Simulation summary

Q: What does LC-ωPBE-D3(BJ)/SMD//B3LYP-D4 give for the aqueous cleavage of the Si-Si bond of SiH3-SiH3 (a cluster model of silicon) by water (no further explicit waters, etchant at 1 mol/L, direct path with no adduct) (remark: this method missed its lab check)?
A: The Gibbs free energy barrier at 25 °C (largest rise from the reactants or any preceding minimum) is 191.1 kJ mol⁻¹ and the log₁₀(k_TST/s⁻¹) per bond (pure H₂O, 25 °C) is -20.7.

Q: What does ωB97M-V/SMD//B3LYP-D4 give for the aqueous cleavage of the Si-O bond of SiF-O at a corner of the prism Si6O9, on the edge between its two triangles, whose other corners bear H (a cluster model of SiO2) by HF (3 further explicit waters, etchant at 1 mol/L, an alternative to the lowest path found, associative path) (remark: this method missed its lab check)?
A: The Gibbs free energy barrier at 25 °C (largest rise from the reactants or any preceding minimum) is 54.8 kJ mol⁻¹.

Task: estimate the LC-ωPBE-D3(BJ)/SMD//B3LYP-D4 result for Si-Si bond breaking in SiF₂-Si by HF₂⁻/NH₄⁺ in water, edge site, ten-atom Si cage with H termination, (100)-face cluster model (3 further explicit waters, etchant at 1 mol/L, its parts already together, associative path) (remark: this method missed its lab check).
Answer: Gibbs free energy barrier at 25 °C (largest rise from the reactants or any preceding minimum) 75.7 kJ mol⁻¹ and log10(k_Eyring/s⁻¹) per bond at 25 °C with 1 mol/L pre-associated etchant -0.5

Task: estimate the r2SCAN-D4/SMD//B3LYP-D4 result for HF₂⁻-induced Ge-H bond rupture in the GeH(SiH₃)₂-H cluster of SiGe, with NH₄⁺, in water (3 further explicit waters, etchant at 1 mol/L, its parts already together, direct path with no adduct) (remark: this method missed its lab check; ωB97M-V's barriers for Ge and SiGe are far above those from measured etch rates).
Answer: Gibbs free energy barrier at 25 °C (largest rise from the reactants or any preceding minimum) 119.6 kJ mol⁻¹ and log10(k_Eyring/s⁻¹) per bond at 25 °C with 1 mol/L pre-associated etchant -8.2

Task: estimate the LC-ωPBE-D3(BJ)/SMD//B3LYP-D4 result for HF-promoted aqueous Si–Br hydrolysis in SiH(SiH₃)₂–Br (a model cluster for Si after halogen etching) (3 further explicit waters, etchant at 1 mol/L, associative path) (remark: this method missed its lab check; counts from a minimum that may not be reached; rough, as its top isn't a saddle).
Answer: maximum Gibbs energy rise from the reactants or any on- or off-path minimum to a later transition state at 25 °C 32.9 kJ mol⁻¹

Q: What does r2SCAN-D4/SMD//B3LYP-D4 give for the Ge-Ge bond scission of the Ge model cluster Ge(GeH₃)₂(OH)-GeH₃ by F⁻ in the presence of NH₄⁺ in water (3 further explicit waters, etchant at 1 mol/L, its parts already together, direct path with no adduct) (remark: this method missed its lab check; ωB97M-V's barriers for Ge and SiGe are far above those from measured etch rates)?
A: The Gibbs free energy barrier at 25 °C (largest rise from the reactants or any preceding minimum) is 119.4 kJ mol⁻¹ and the log10(k_Eyring/s⁻¹) per bond at 25 °C with 1 mol/L pre-associated etchant is -8.1.

Q: What does PBE0-D3(BJ)/SMD//B3LYP-D4 give for the reaction of HF with Hf(OH)₃–OHf(OH)₃ (model compound for HfO₂) that cleaves the Hf–O linkage in aqueous solution (3 further explicit waters, etchant at 1 mol/L, an alternative to the lowest path found, a path on which the metal first binds the new group) (remark: this method missed its lab check; the metal has fewer neighbors than in many solids, so may react far more easily than its film; the metal may hold too few waters; ωB97M-V's barriers on metals are below measured ones; forms with a further bridge, which can be much lower, were left out)?
A: The Gibbs free energy barrier at 25 °C (largest rise from the reactants or any preceding minimum) is 49.6 kJ mol⁻¹.

Q: What does ωB97M-V/SMD//B3LYP-D4 give for the Si(OH)₃-NHSiH₃ + H2O reaction in aqueous solution (Si–N cleavage, silicon nitride cluster model) (no further explicit waters, etchant at 1 mol/L, an alternative to the lowest path found, associative path) (remark: this method missed its lab check; ωB97M-V's Si-N barriers are far below those from measured etch rates)?
A: The Gibbs free energy barrier at 25 °C (largest rise from the reactants or any preceding minimum) is 127.6 kJ mol⁻¹.